1. BiCl6Lu (P2_1/m): r²SCAN+rVV10 formation energy -1.9 eV/atom
2. Ce2H2N2Pd (I4/mmm): r²SCAN density 7.24 g/cm³, cohesive energy 4.83 eV/atom, states at Fermi level 0.25 per eV per atom